Computed values

formula	symmetry	system	theory	result	observed
gamma-magnesium orthogermanate	-	[001] axis strained uniaxially by +3.6%	DFT-HSE06	calculated lowest direct bandgap 5.058 eV	Mg2GeO4 (spinel, Fd-3m): optical gap 5.1 eV (film, spectroscopic ellipsometry)
CaLi2	Fd-3m	lattice parameters set to CaAl2 values	DFT (LDA)	calculated Eg 0.00 eV	-
MgAgCu2	P4/mmm	-	DFT-HSE06	near-Fermi-level density of states (DOS, window half-width ≈ 0.2 eV) 0.235 states/eV per atom; ⟨vF⟩ 13.39 10⁵ m/s	-
ordered Mg0.75Zn0.25O	Pmmm	biaxially strained by -1.2% in the (001) plane	DFT-r2SCAN	longest center-to-vertex distance in the Mg coordination polyhedron 2.106 Å; ε⊥ (normal to the (001) plane) 0.666 %	-
SnS2	P21/c	-	DFT (LDA)	wavenumber of the lowest-lying optical phonon at the Brillouin zone centre (negative if imaginary) 39.53 cm-1	-
ZrTiRuN3	P312	-	PET-OMat-S (machine-learned potential)	K0 250 GPa	-
hafnium diselenide (HfSe2)	P63mc	-	optB88-vdW	volume 25.8 Å³/atom	-
dimanganese nitride (Mn2N)	P63/mmc	biaxially strained by +3.6% in the (0001) plane	DFT-r2SCAN	ε⊥ (normal to the (0001) plane) -1.854 %	-